{"compound": "Cr1 Pt6 Zr1", "space_group": "P4/mmm", "method": "r2SCAN meta-GGA", "E_form [eV per atom]": -0.7}
{"compound": "Fe3 Ir1 O12 Sr4", "space_group": "P4/m", "method": "r²SCAN+U", "in-plane (ab) electron effective mass [mₑ]": 2.1, "me* along c [mₑ]": 0.43}
{"compound": "Ga1 O3 Sc1", "space_group": "P6_3cm", "method": "r2SCAN meta-GGA", "hole eff. mass (ab plane) [mₑ]": 4.2, "hole effective mass along the c axis [mₑ]": 1.7}
{"compound": "O5 V1 Y2", "space_group": "P2_12_12_1", "method": "r²SCAN+U", "theoretical Eg [eV]": 1.1}
{"compound": "Au2 F8 La1", "space_group": "I422", "method": "r2SCAN meta-GGA", "E_form [eV per atom]": -2.3}
{"compound": "Nb5 O8 Sr1", "space_group": "P4/m", "method": "r2SCAN meta-GGA", "Nb 4d orbital occupancy per atom": 3.3, "occupied Nb 4d band center relative to the Fermi level [eV]": -3.96, "O 2p orbital occupancy per atom": 4.9, "occupied O 2p band center relative to the Fermi level [eV]": -5.67}
{"compound": "Mn1 Ti1 V1", "space_group": "Amm2", "method": "r2SCAN meta-GGA", "bare plasma frequency ωpl [eV]": 2.21, "Fermi velocity vF (rms) [×10⁵ m/s]": 1.93, "product of electrical resistivity ρ and carrier mean free path λ [×10⁻¹⁶ Ω m²]": 21.7, "smallest intraband plasma frequency [eV]": 1.86, "maximum plasma frequency [eV]": 2.40, "ρ0λ along the best axis [×10⁻¹⁶ Ω m²]": 19.1}
{"compound": "Cd1 K1 Te3 U1", "space_group": "P2_1/m", "method": "r²SCAN+rVV10", "E_form [eV per atom]": -1.0}
{"compound": "Ag7 Ba2 Zn2", "space_group": "C2/m", "method": "r2SCAN meta-GGA", "Zn quadrupolar coupling constant CQ (absolute value) [MHz]": 18.1, "maximum zinc nuclear quadrupole resonance (NQR) frequency [MHz]": 5.42}
{"compound": "clinopyroxene CaFeGe2O6", "method": "r²SCAN+U", "pressure coefficient of the band gap dE_g/dP [meV/GPa]": -10.0, "theoretical band gap volume deformation potential [eV]": 1.06, "theoretical hydrostatic deformation potential of the lowest direct gap (dE/d ln V) [eV]": 1.04, "fractional change in magnetic moment per fractional change in volume": 0.02, "bulk modulus of elasticity [GPa]": 106}
{"compound": "In2 La1 Mg1", "space_group": "Cmcm", "method": "r2SCAN meta-GGA", "interband ε2 at 3 eV": 14, "interband ε2 at 5 eV": 5.6}
{"compound": "KCa(NH2)3", "space_group": "P21/c", "method": "r2SCAN meta-GGA", "E_form [eV per atom]": -0.6}